Ga4GeS7 [Pc] / r²SCAN / average Bader volume per Ga atom: 12.5 Å³ / average Bader volume per Ge atom: 24.7 Å³ / average Bader volume per S atom: 28.5 Å³
C14H15NO4 [P-1] / HSE / calculated direct gap E_g^dir: 3.19 eV / calculated E_g (with SOC): 3.06 eV
L12 TaCo3 [Pm-3m] / r²SCAN / reflectance at 450 nm: 63 % / reflectance at 550 nm: 64 % / reflectance at 633 nm: 61 % / reflectance at 650 nm: 60 %
V2S [P4/nmm] / r2SCAN+rVV10 / max. atomic-sphere spin moment m_s: 0.62 μ_B
TlMn4O8 [C2/m] / r2SCAN+U / enthalpy of formation: -1.7 eV/atom
Ti4AuC2Bi [P-6m2] / r²SCAN / real dielectric function ε_1(633 nm): -4.3 / imaginary part of the dielectric function at 633 nm: 19
Pt3Au2 [R-3m] / r²SCAN / volume-normalised absorption cross-section of a small spherical particle in water over 400–700 nm: 17 μm²/μm³ / volume-normalised absorption cross-section of a small spherical particle in water over 700–1350 nm: 3.1 μm²/μm³
Tl4Pm3YS8 [R-3m] / r2SCAN+rVV10 shifted to the HSE06 gap / real part of the refractive index at 589 nm with the electric field perpendicular to c: 2.74 / refractive index along the c axis at 589 nm: 2.81